Computed values

LAK on r2SCAN geometries gives a Ga atom (bonded to 4 O at 1.80 to 1.86 Å) (the lower in coupling of 2 such) in a-Ga-Zn-O (cation ratio Ga:Zn = 1:1) (defect-free, quenched sample 1) (remark: such values missed their lab check; a learned potential made the glass) a ⁷¹Ga quadrupolar coupling constant C_Q of -18.0 MHz.
PBEsol + Boltzmann transport with a constant mean free path predicts that CaAu$_2$Si$_2$ (I4/mmm) (r2SCAN structure) (remark: the same calculation in r2SCAN missed its lab check) has an ordinary Hall effect (OHE) coefficient in a weak a-axis magnetic field at 295 K (negative for electrons) of -0.021 ×10⁻¹⁰ m³/C, a 295 K low-field ordinary Hall coefficient (B along c, electrons negative, holes positive) of -0.746 ×10⁻¹⁰ m³/C and an ordinary Hall coefficient R$_0$ in the weak-field limit at 295 K, averaged over directions (negative for electron-like carriers) of -0.263 ×10⁻¹⁰ m³/C.